| Crystal | Space group | Method | Result |
|---|---|---|---|
| ScMgIr2 | Fm-3m | DFT-r2SCAN | lowest principal value of ρe-ph at 300 K from the r2SCAN functional 3.55 μΩ-cm; resistivity anisotropy ρ_max/ρ_min (r2SCAN) 1.00; phonon-limited resistivity at 77 K from the Ziman formula (r2SCAN) 0.61 μΩ-cm; phonon-limited (1/ρ)(dρ/dT) at T = 300 K from r2SCAN 0.361 % per K; Drude scattering time τ at 300 K 26.7 fs; Drude plasma frequency calculated with r2SCAN 7.19 eV |
| NiPTi | No. 62 | DFT-r2SCAN | lowest principal value of ρe-ph at 300 K from the r2SCAN functional 61.58 μΩ-cm; resistivity anisotropy ρ_max/ρ_min (r2SCAN) 1.95; phonon-limited resistivity at 77 K from the Ziman formula (r2SCAN) 9.08 μΩ-cm; phonon-limited (1/ρ)(dρ/dT) at T = 300 K 0.391 % per K; τ_Drude (300 K, r2SCAN) 11.9 fs; Drude plasma frequency calculated with r2SCAN 2.20 eV |
| Ca2InN | Cmcm | DFT-r2SCAN | lowest principal value of ρe-ph at 300 K from the r2SCAN functional 66.83 μΩ-cm; resistivity anisotropy ρ_max/ρ_min (r2SCAN) 45.72; phonon-limited resistivity at 77 K from the Ziman formula (r2SCAN) 23.45 μΩ-cm; phonon-limited (1/ρ)(dρ/dT) at T = 300 K from r2SCAN 0.344 % per K; τ_Drude (300 K, r2SCAN) 5.9 fs; Drude plasma frequency calculated with r2SCAN 2.84 eV |
| Sc2ZrN2 | P-3m1 | DFT-r2SCAN | lowest principal value of ρe-ph at 300 K from the r2SCAN functional 15.82 μΩ-cm; resistivity anisotropy ρ_max/ρ_min (r2SCAN) 5.60; phonon-limited electrical resistivity at 77 K from the Ziman formula 1.51 μΩ-cm; phonon-limited (1/ρ)(dρ/dT) at T = 300 K from r2SCAN 0.450 % per K; τ_Drude (300 K, r2SCAN) 18.3 fs; Drude plasma frequency calculated with r2SCAN 3.50 eV |
| Au₂K₃ | No. 136 | DFT-r2SCAN | lowest principal value of ρe-ph at 300 K from the r2SCAN functional 19.93 μΩ-cm; resistivity anisotropy ρ_max/ρ_min (r2SCAN) 5.64; phonon-limited resistivity at 77 K from the Ziman formula (r2SCAN) 10.53 μΩ-cm; phonon-limited (1/ρ)(dρ/dT) at T = 300 K from r2SCAN 0.337 % per K; τ_Drude (300 K, r2SCAN) 21.7 fs; Drude plasma frequency calculated with r2SCAN 2.26 eV |
| CaNiCuP2 | I-4m2 | DFT-r2SCAN | lowest principal value of ρe-ph at 300 K from the r2SCAN functional 11.62 μΩ-cm; resistivity anisotropy ρ_max/ρ_min (r2SCAN) 1.28; phonon-limited resistivity at 77 K from the Ziman formula (r2SCAN) 1.82 μΩ-cm; phonon-limited (1/ρ)(dρ/dT) at T = 300 K from r2SCAN 0.381 % per K; τ_Drude (300 K, r2SCAN) 19.4 fs; Drude plasma frequency calculated with r2SCAN 4.30 eV |
| N₃ScZr₂ | No. 164 | DFT-r2SCAN | lowest principal value of ρe-ph at 300 K from the r2SCAN functional 15.53 μΩ-cm; resistivity anisotropy ρ_max/ρ_min (r2SCAN) 1.37; phonon-limited electrical resistivity at 77 K from the Ziman formula 1.28 μΩ-cm; phonon-limited (1/ρ)(dρ/dT) at T = 300 K from r2SCAN 0.446 % per K; τ_Drude (300 K, r2SCAN) 6.6 fs; Drude plasma frequency calculated with r2SCAN 6.61 eV |
| SrCu9Au4 | I4/mcm | DFT-r2SCAN | lowest principal value of ρe-ph at 300 K from the r2SCAN functional 8.25 μΩ-cm; resistivity anisotropy ρ_max/ρ_min (r2SCAN) 1.30; phonon-limited resistivity at 77 K from the Ziman formula (r2SCAN) 1.66 μΩ-cm; phonon-limited (1/ρ)(dρ/dT) at T = 300 K from r2SCAN 0.352 % per K; τ_Drude (300 K, r2SCAN) 23.3 fs; Drude plasma frequency calculated with r2SCAN 4.84 eV |
| Al₂Ge₂Pm | No. 164 | DFT-r2SCAN | lowest principal value of ρe-ph at 300 K from the r2SCAN functional 13.99 μΩ-cm; resistivity anisotropy ρ_max/ρ_min (r2SCAN) 7.31; phonon-limited resistivity at 77 K from the Ziman formula (r2SCAN) 3.26 μΩ-cm; phonon-limited (1/ρ)(dρ/dT) at T = 300 K from r2SCAN 0.363 % per K; τ_Drude (300 K, r2SCAN) 11.6 fs; Drude plasma frequency calculated with r2SCAN 4.63 eV |
| N₇Sc₆Zr | No. 139 | DFT-r2SCAN | lowest principal value of ρe-ph at 300 K from the r2SCAN functional 17.32 μΩ-cm; resistivity anisotropy ρ_max/ρ_min (r2SCAN) 1.80; phonon-limited resistivity at 77 K from the Ziman formula (r2SCAN) 0.81 μΩ-cm; phonon-limited (1/ρ)(dρ/dT) at T = 300 K 0.510 % per K; τ_Drude (300 K, r2SCAN) 19.3 fs; Drude plasma frequency calculated with r2SCAN 3.53 eV |
| GaLu₃Se₂ | No. 71 | DFT-r2SCAN | lowest principal value of ρe-ph at 300 K from the r2SCAN functional 19.80 μΩ-cm; resistivity anisotropy ρ_max/ρ_min (r2SCAN) 1.65; phonon-limited resistivity at 77 K from the Ziman formula (r2SCAN) 4.18 μΩ-cm; phonon-limited (1/ρ)(dρ/dT) at T = 300 K from r2SCAN 0.355 % per K; Drude scattering time τ at 300 K 23.4 fs; Drude plasma frequency calculated with r2SCAN 2.95 eV |
| HfN₄Sc₃ | No. 221 | DFT-r2SCAN | lowest principal value of ρe-ph at 300 K from the r2SCAN functional 11.18 μΩ-cm; resistivity anisotropy ρ_max/ρ_min (r2SCAN) 1.00; phonon-limited resistivity at 77 K from the Ziman formula (r2SCAN) 0.60 μΩ-cm; phonon-limited (1/ρ)(dρ/dT) at T = 300 K from r2SCAN 0.515 % per K; τ_Drude (300 K, r2SCAN) 16.9 fs; Drude plasma frequency calculated with r2SCAN 5.08 eV |